{"formula": "amorphous Si₀.₆₉Al₀.₂Zr₀.₁₁O₁.₁₄N₀.₅₁", "xc": "r2SCAN with HSE06's shift", "remark": "a learned potential made the glass", "calculated Tauc gap [eV]": 4.23, "n(633 nm)": 1.784}
{"formula": "amorphous HfO₂-Nb₂O₅-SiO₂-Al₂O₃ (12.9 mol% SiO₂, 11.8 mol% Nb₂O₅ and 5.9 mol% Al₂O₃, balance HfO₂)", "xc": "r2SCAN", "remark": "a learned potential made the glass", "static relative permittivity": 16.7}
{"formula": "amorphous Hf53Si27Al20 oxide", "xc": "r2SCAN", "remark": "a learned potential made the glass", "static relative permittivity": 12.1}
{"formula": "amorphous Se₅₉Te₃₆Ge₅", "xc": "r2SCAN+rVV10", "remark": "a learned potential made the glass", "mass per unit volume [g/cm^3]": 4.852, "Young's modulus [GPa]": 15.4, "⟨CN⟩": 2.18, "average nearest-neighbor bond length [Å]": 2.538, "formation energy E_f [eV atom⁻¹]": 0.0591}